DFT results

Calculations on DyGa2 (P6/mmm) with DFT-r2SCAN yield an αV/3 at 300 K (r2SCAN, full QHA) of 13.6 10⁻⁶/K and a fraction of the positive contribution to thermal expansion canceled by modes with negative Grüneisen parameters at 300 K (r2SCAN) of 0.0 %.

Calculations on O6PSrV (P2_1/c) with DFT-r2SCAN yield an αV/3 at 300 K (r2SCAN, full QHA) of 8.8 10⁻⁶/K, a fraction of the positive contribution to thermal expansion canceled by modes with negative Grüneisen parameters at 300 K (r2SCAN) of 0.0 % and an absolute difference between the r2SCAN mean linear thermal expansion coefficient from 300 to 1000 K and 5 × 10⁻⁶/K of 4.6 10⁻⁶/K.